Calculated properties

formula; space group; method; remark; energy of mixing from CuAlS2 and AuAlS2 in the I-42d structure [meV/atom]
CuAuAl2S4; I-4; HSE06; doubtful: the cell and its end members may not have kept one structure; 2.177